| Compound | Symmetry | Case | Theory | Remark | Result |
|---|---|---|---|---|---|
| PdNi6 | R-3m, #166 | (11-20) face, 5.0 Å thick | r2SCAN | - | surface formation energy 2.19 J m⁻² |
| Ti2Al | P-62m, #189 | (10-10) face, 17.3 Å thick | r2SCAN | - | average nearest-neighbor distance 2.758 Å; film thickness t from the outermost nuclear positions 16.01 Å; minimum atomic pair distance r_min 2.710 Å |
| VP4 | C2/c, #15 | - | r2SCAN | - | formation energy -0.41 eV/atom |
| CoPt2Cu4 | Immm, #71 | (100) face, 4.0 Å thick | r2SCAN+rVV10 | - | net magnetization 0.41 μB/atom |
| MgScGa | F-43m, #216 | - | LDA | doubtful: it includes the strain energy of another functional's geometry | formation energy -0.31 eV/atom |
| Fe5Ni6Ge | Immm, #71 | - | SevenNet-l3i5 (machine-learned potential) | - | formation energy -0.13 eV/atom |
| ScTi2PtN | I4/mcm, #140 | neutral missing Sc atom (V(Sc)), 30-atom supercell, elemental reference states | r2SCAN | - | E_f 3.99 eV |
| La2PdNiSb2 | P-6m2, #187 | (11-20) face, 6.7 Å thick | PBEsol | - | ionisation energy 3.80 eV |
| B7P4AsSb2 | Cm | neutral Sb vacancy (site 1 of 2), 28-atom cell | LDA | doubtful: the moment doesn't fit the electron count, so bands are partly filled on this k-mesh | total spin moment per cell 0.554 Bohr magnetons; highest spin moment of any atom 0.061 Bohr magnetons |
| ScHf2Si2 | P4/mbm, #127 | (100) face, 14.0 Å thick | LDA | doubtful: it includes the strain energy of another functional's geometry | surface formation energy 2.35 J m⁻² |
| HC2N3 | Cmc21 | neutral H vacancy, 48-atom cell | optB86b-vdW | - | total spin moment per cell 1 Bohr magnetons; highest spin moment of any atom 0.482 Bohr magnetons |
| MgLaPd | P-62m, #189 | neutral antisite Mg on the La sublattice (Mg(La)), calculated in a cell of 27 atoms | PBEsol | - | density of states N(E) averaged over approximately EF ± 0.4 eV 0.710 states/eV per atom |